DFT results

CaRh2TlGe (#107), at 5 GPa by r2SCAN meta-GGA (remark: without LO-TO splitting) -> highest zone-center phonon frequency 288 cm-1
LaNiAl2 (#63) by PET-OMat-S (machine-learned potential) (remark: without LO-TO splitting) -> highest zone-center phonon frequency 344 cm-1